DFT results

DFT-HSE06 run on Tl2CeAg2S4 (C2/m, No. 12) finished: theoretical least direct gap = 1.87 eV, theoretical band gap with spin-orbit coupling = 1.44 eV, theoretical least direct gap with spin-orbit coupling = 1.74 eV